Simulation summary

Task: estimate the RPBE//rev-vdW-DF2 result for cyclo[C(CH2CH3)CH2CH2CH2CH2]_ads → cyclo[C(CH2CH3)CH2CH2CH2CH]_ads + H_ads at the Ni/Si-terminated NiSi(111) surface (remark: not checked against measurements).
Answer: surface reaction energy ΔE, each adsorbate in its own cell -0.22 eV

Task: estimate the HSE06-D3//r²SCAN+rVV10 result for Si2Cl6 adsorbed on hydroxylated α-Al2O3(0001), with 15.3 bridging OH per nm² (coverage 0.73 per nm², intact) (remark: not checked against measurements; partly dissociated, with a bond stretched by over 18%; a bond of the surface opens).
Answer: E_slab+ads − E_slab − E_ads,free -1.19 eV

Task: estimate the HSE06 + Boltzmann transport with a constant mean free path result for Co2Si2Y (No. 139) (geometry optimized at the r²SCAN level) (remark: the same calculation in r2SCAN missed its lab check).
Answer: Hall carrier concentration nH at 295 K (from the magnitude of the mean RH) 2.36 ×10²² cm⁻³ and ratio of Hall mobility to mean free path (in nm) at 295 K 1.65 cm2/V·s

Q: What does HSE06 on r²SCAN geometries give for an extra Co atom in hydrogenated amorphous silicon carbide (SiC:H) with 42% H (charge +1, Fermi level at mid-gap, mean over cells' lowest sites) (remark: not checked against measurements; the glass is a bond-switching model; this method may prefer other sites)?
A: The solution energy relative to an isolated Co atom is -1.35 eV.

Q: What does binary-encounter-Bethe (BEB) theory on Hartree-Fock orbitals with an ωB97M-V threshold give for gaseous Nb(O)H3 (name: trihydridooxoniobium) (remark: not checked against measurements; Hartree-Fock's electronic state may differ from DFT's)?
A: The total cross section for ionization by electron impact at 12 eV is 0.0529 Å², the total cross section for ionization by electron impact at 15 eV is 0.883 Å², the total cross section for ionization by electron impact at 20 eV is 2.70 Å², the total cross section for ionization by electron impact at 30 eV is 4.95 Å², the total cross section for ionization by electron impact at 50 eV is 6.58 Å² and the total cross section for ionization by electron impact at 70 eV is 6.97 Å².

Task: estimate the ωB97M-V//ωB97X-D3(BJ) result for loss of a neutral Cu atom on electron ionization of gaseous Cu(N2) to leave N2⁺ and 2 free electrons (remark: not checked against measurements; unsure, as CCSD(T) disagrees).
Answer: thermochemical onset at 0 K 15.95 eV

Task: estimate the DFT-r2SCAN result for tetragonal (P42/nmc) ZrO2 with Sb on 6.25% of the cation sites and compensating vacancies on 1.56% of the O sites (stress-free, one quasi-random Zr30Sb2O63 cell) (remark: the same calculation in r2SCAN+rVV10 missed its lab check; the tetragonal cell is distorted, and is tetragonal only on average).
Answer: εr^S (static, mean) 39.3, smallest principal static relative permittivity, strain-clamped 23.4, intermediate principal clamped static permittivity ε^S 43.9 and highest principal component of the static clamped-strain permittivity 50.6

Task: estimate the r²SCAN with a full core hole result for an O atom (neighbours Ga at 1.86 Å (which has 4 O), Zn at 1.99 Å (4 O), In at 2.17 Å (4 O), Zn at 2.21 Å (5 O); 3.74 Å from the defect) at an O vacancy (charge 0; the missing O was bonded to 2 In and 2 Zn; nearest metals Zn at 1.7 Å, In at 1.8 Å, In at 2.5 Å, Zn at 2.6 Å and Zn at 3.5 Å) in amorphous indium gallium zinc oxide with an atomic ratio of In:Ga:Zn = 1:1:2 (remark: such values missed their lab check; a learned potential made the glass).
Answer: O K-edge absorption onset shift relative to the same atom without the defect 0.40 eV and O K-edge XAS centroid shift vs. the same atom in the defect-free structure -0.04 eV

Task: estimate the transition-state theory on rev-vdW-DF2//r²SCAN+rVV10 result for the reaction Mo(NtBu)2(NMe2)2 → Mo(NtBu)2(NMe2)* + NMe2* (Mo(NtBu)2(NMe2)2 = bis(tert-butylimido)bis(dimethylamido)molybdenum) at a full inhibitor layer of acetic acid (bound by AcOH → C2H3O* + O* + ½ H2; 3.9 per nm²) on pristine Mo(110) (A = 1.54 nm², P = 10 Pa) (remark: not checked against measurements; from a constrained structure, not a true saddle; with estimated vibrations).
Answer: log10[k(250 °C)/s⁻¹] for the adsorbed precursor state reacting -10.0

Q: What does HSE06 ΔSCF give for the mean line of the regular O atoms inside the amorphous SiO2 on the channel's upper face in a stack of HfO2/SiO2 on Si(001) (model 2) (remark: one small model of the interface)?
A: The B.E. of the O 1s photoelectron line w.r.t. Ev of Si, after calibration to one measured line is 532.25 eV.

Task: estimate the ωB97M-V/SMD//B3LYP-D4 result for the aqueous cleavage of the Ti-N bond of Ti(OOH)(OH)2-NHTi(OH)3 (a cluster model of titanium nitride in peroxide) by HO2⁻ (keeping its O-O bond) (pathway with the entering group first bound to the metal, at 1 M etchant with 3 more explicit waters) (remark: this method missed its lab check; includes the metal's uptake of water; the metal may hold too few waters; forms with a further bridge, which can be much lower, were left out).
Answer: ΔE_elec of the reactant complex vs. separated reactants -116.9 kJ mol⁻¹, ΔE_elec of Int1 (incoming non-aqua ligand coordinated to the metal, bond not yet cleaved) relative to infinitely separated reactants -122.2 kJ mol⁻¹, electronic energy of the second transition state (2 hydrogen transfers) with respect to the isolated reactants -97.8 kJ mol⁻¹, electronic energy of the second intermediate (bond intact, new non-water ligand on the metal) relative to separated reactants -138.0 kJ mol⁻¹, electronic energy of the third transition state relative to the separated reactants (Ti-O forms and H transfer) -126.3 kJ/mol and electronic energy of the third intermediate relative to the separated reactants (with the bond whole and a new group other than water on the metal) -163.1 kJ/mol

Q: What does DFT-r2SCAN give for the 4H polytype of SiC (P6₃mc) in which nitrogen occupies 1.56% of the carbon sites (7.6×10²⁰ dopants per cm³) (ordered array of neutral impurities on quasi-cubic (k) sites, 4 nearest-neighbor Si, pure host's r2SCAN lattice, local symmetry 3m, spin-orbit coupling neglected) (remark: not checked against measurements; another form is close in energy, and other methods may prefer it)?
A: The Fermi level relative to the conduction band minimum in the rigid-band model of the undoped host with the same number of electrons is 0.290 eV and the DOS at the Fermi level in the rigid-band approximation (undoped host, same electron density) is 5.7e+21 per eV per cm³.

Task: estimate the ωB97M-V without VV10//ωB97X-D3(BJ) result for gaseous SiCpCl2 (name: dichloro(cyclopentadienyl)silicon) (remark: not checked against measurements).
Answer: orientationally averaged static electronic polarizability 16.7 Å³

Q: What does DFT-PBEsol give for layered hexagonal Al0.83Sc0.17N doped with 2.08 cat% Y, held flat (stress-free, Al39Sc8YN48 SQS supercell, one configuration) (remark: not checked against measurements)?
A: The lattice constant a is 3.385 Å and the c is 4.227 Å.

Task: estimate the RPBE + transition-state theory with r²SCAN vibrations result for Sc-Si divacancy in ScSi (Cmcm) (remark: the same calculation in r2SCAN missed its lab check on diffusion in compounds).
Answer: base-10 logarithm of the c-axis defect diffusivity in cm²/s at 300 °C -12.9

Q: What does harmonic transition-state theory on r²SCAN+rVV10//rev-vdW-DF2 give for the Mo(NH2)F4(ad) → Mo(HF)(NH)F3(ad) step on the Mo/N termination of β-Mo2N(001) (remark: the same calculation in rev-vdW-DF2 missed its lab check on barriers; may include the slab's own magnetism)?
A: The log10 kf(200 °C) in s⁻¹ is -3.0, the log10 kf(300 °C) in s⁻¹ is -0.2, the log10 kf(400 °C) in s⁻¹ is 1.8 and the log10 of the reverse rate constant in s⁻¹ at 300 °C is 10.9.

Q: What does B2GP-PLYP-D3(BJ)//ωB97X-D3(BJ) give for gaseous PH2Br (name: bromophosphine) (remark: not checked against measurements)?
A: The adiabatic ionization potential is 9.42 eV, the adiabatic electron affinity Eea is 0.94 eV and the anion vertical detachment energy is 2.43 eV.

Q: What does rev-vdW-DF2 give for solid Sn(tBu)2(S2CNMe2)Cl (molecular solid, space group P21/c, 4 f.u. per primitive cell, ordered approximation to the disordered crystal)?
A: The Sn-Cl bond length (avg.) is 2.552 Å, the Sn-S bond length (avg.) is 2.643 Å, the Sn-C bond length (avg.) is 2.234 Å, the smallest intermolecular Cl–H separation is 2.65 Å, the smallest intermolecular C–H separation is 2.68 Å and the nearest H–H distance between neighbouring molecules is 2.22 Å.

Q: What does ωB97M-V/SMD//B3LYP-D4 with no outer waters give for the aqueous conversion of [MoO(NH3)(OH)3(H2O)] (distorted octahedral, doublet) to [MoO(NH3)(OH)3] (trigonal bipyramidal, doublet) (atom balance closed with H2O(liq)) (remark: not checked against measurements)?
A: The ΔG° at 25 °C is -4.8 kJ mol⁻¹.

Task: estimate the r²SCAN+rVV10//rev-vdW-DF2 result for SiHF adsorbed on Si-terminated tetragonal MoSi2(112) (remark: the same calculation in rev-vdW-DF2 missed its lab check).
Answer: formation energy relative to HF(g), SiH4(g) and H2(g) -1.83 eV

Task: estimate the DFT-HSE06 result for Hf_{i} migration in zinc-blende GeSi (an ordered alloy, path: the lowest for long-range travel, charge 0) (remark: a change of spin could lower the barrier; not checked against measurements).
Answer: lowest eigenvalue of the saddle-point elastic dipole tensor relative to the orientation-averaged ground state (positive for lattice expansion) 0.3 eV, intermediate principal value of the saddle-point elastic dipole tensor relative to the orientation-averaged ground state (positive = expansive) 4.3 eV and largest principal value of the saddle-point elastic dipole tensor relative to the orientationally averaged ground-state dipole tensor (positive for lattice expansion) 16.4 eV

Q: What does r²SCAN + Boltzmann transport give for Mg2Ni3P (No. 166) (remark: this method missed its lab check)?
A: The ρph along the a axis at 373 K is 33.3 μΩ cm, the phonon-limited electrical resistivity along c at 373 K is 12.2 μΩ cm and the average electrical resistivity over crystal directions at 373 K, phonon scattering only is 21.1 μΩ cm.

Task: estimate the optB88-vdW//rev-vdW-DF2 result for breakup of surface-bound B2 into 2 adsorbed B on CoSi2(111) terminated by Si (remark: not checked against measurements).
Answer: surface reaction energy ΔE, each adsorbate in its own cell 0.93 eV

Task: estimate the CCSD(T)//ωB97X-D3(BJ) result for the CaI⁺ + I + 2e⁻ channel in electron ionization of gaseous CaI2 (remark: not checked against measurements).
Answer: thermochemical onset at 0 K 9.66 eV

Q: What does scalar-relativistic r²SCAN give for an isolated pair of neutral Fe and Co atoms (lowest electronic state found, the interaction energy over the bare nuclei's repulsion) (remark: not checked against measurements; r2SCAN's free Co atom has a configuration that isn't the lowest in CCSD(T))?
A: The screening function φ(1.4 Å) is 0.000778, the screening function φ(1.5 Å) is 0.000336, the screening function φ(1.6 Å) is 4.58e-05, the screening function φ(1.8 Å) is -0.000261 and the screening function φ(2 Å) is -0.000388.

Task: estimate the ωB97X-D3(BJ) result for gaseous P(OH)⁺ (doublet, cation of: hydroxophosphorus).
Answer: P–O separation 1.530 Å

Q: What does PBEsol + Boltzmann transport with a constant mean free path give for InNbS2 (No. 187) (geometry optimized at the r²SCAN level) (remark: the same calculation in r2SCAN missed its lab check)?
A: The Hall carrier concentration nH at 295 K (from the magnitude of the mean RH) is 3.22 ×10²² cm⁻³ and the ratio of Hall mobility to mean free path (in nm) at 295 K is 0.737 cm2/V·s.

Task: estimate the ωB97X-D3(BJ) result for gaseous CHClBr⁻ (singlet, anion of: bromochloromethyl radical).
Answer: harmonic vibrational frequency of mode 1 of 6 (ascending order) 195 cm-1, harmonic vibrational frequency of mode 2 of 6 (ascending order) 452 cm-1, harmonic vibrational frequency of mode 3 of 6 (ascending order) 546 cm-1, harmonic vibrational frequency of mode 4 of 6 (ascending order) 1017 cm-1, harmonic vibrational frequency of mode 5 of 6 (ascending order) 1204 cm-1 and harmonic vibrational frequency of mode 6 of 6 (ascending order) 2996 cm-1

Q: What does optB88-vdW//r²SCAN+rVV10 give for the reaction O-H* + Hf(NMe2)4 → O-Hf(NMe2)3* + HNMe2 (Hf(NMe2)4 = tetrakis(dimethylamido)hafnium) at a full inhibitor layer of (dimethylamino)trimethylsilane (bound by SiMe3(NMe2) + H* → SiC3H9* + C2H7N; 2.5 per nm²) on amorphous HfO2 surface bearing 6.7 OH groups per nm² (cell footprint 1.19 nm²) (remark: not checked against measurements; one patch of a glass that a learned potential made; the top may be a constrained point on the way into the layer)?
A: The apparent barrier (transition state vs. separated reactants) is 0.40 eV, the activation barrier from the adsorbed state is 1.61 eV and the transition-state energy difference between the inhibited and uninhibited surfaces (inhibited − uninhibited, each at its best site) is 2.41 eV.

Task: estimate the scalar-relativistic Hartree-Fock result for the isolated neutral H–Ge diatomic system (lowest electronic state found, relative to the separated-atom limit) (remark: not checked against measurements).
Answer: interaction potential at an internuclear distance of 0.25 Å 421.3 eV, interaction potential at an internuclear distance of 0.3 Å 272.8 eV, interaction potential at an internuclear distance of 0.35 Å 185.4 eV, interaction potential at an internuclear distance of 0.4 Å 131.5 eV, interaction potential at an internuclear distance of 0.45 Å 96.72 eV and interaction potential at an internuclear distance of 0.5 Å 73.13 eV

Task: estimate the LAK ΔSCF on r²SCAN geometries result for an O atom (bonded to 1 Si at 1.65 Å and 3 W at 2.17 to 2.25 Å; 1.4 Å outside the electrode's outer plane) in a stack of amorphous SiO2 layer between (110)-oriented tungsten electrodes with an additional 1.8 oxygen atoms per square nanometre (remark: atoms' shifts narrowly missed their lab check; one small model of the interface; the stack has a lower, rebuilt form; the shift's zero is unsure by a few tenths of an eV).
Answer: oxygen 1s binding energy minus its average over the amorphous SiO2 region 3 to 5.5 Å away from the metal -0.40 eV

Task: estimate the HSE06 + one-dimensional multiphonon theory result for a defect pair of the fluorine interstitial and the hydrogen interstitial in GaInO4Zn (No. 10) (cation-ordered structure, total magnetic moment 2 μB for q = +2 and 1 μB for q = +1) (remark: the same atoms are lower as another defect; from an extrapolated curve; other routes probably dominate; such values missed their lab check badly, and real capture can be far faster).
Answer: direct non-radiative multiphonon capture cross-section for electrons at 300 K, defect initially in charge state +2 5e-23 cm², direct non-radiative multiphonon capture cross-section for electrons at 150 K, defect initially in charge state +2 1e-24 cm², direct non-radiative multiphonon capture cross-section for electrons at 450 K, defect initially in charge state +2 1.3e-21 cm², Cn (300 K, direct multiphonon capture, defect charge q = +2 before capture) 1.2e-15 cm³/s and Ea of the electron capture cross section around 300 K, defect initially in charge state +2 0.20 eV